{"formula": "Sr2CdO3", "sg": "#139", "xc": "PBEsol", "heat of formation [eV per atom]": -2.23}
{"formula": "MgVGe", "sg": "#129", "xc": "HSE06", "heat of formation [eV per atom]": -0.31}